{"compound": "ordered Sn₀.₂Ge₀.₈Se₀.₃S₀.₃Te₀.₄", "space_group": "Amm2", "method": "LDA", "remark": "doubtful: it includes the strain energy of another functional's geometry", "alloy formation enthalpy from the I4mm parent compounds SnGe₄Se₃Te₂ and SnGe₄S₃Te₂ [meV per atom]": 3.004}
{"compound": "ordered Sn₀.₂Ge₀.₈Se₀.₁S₀.₅Te₀.₄", "space_group": "Amm2", "method": "LDA", "remark": "doubtful: it includes the strain energy of another functional's geometry", "alloy formation enthalpy from the I4mm parent compounds SnGe₄Se₃Te₂ and SnGe₄S₃Te₂ [meV per atom]": -0.305}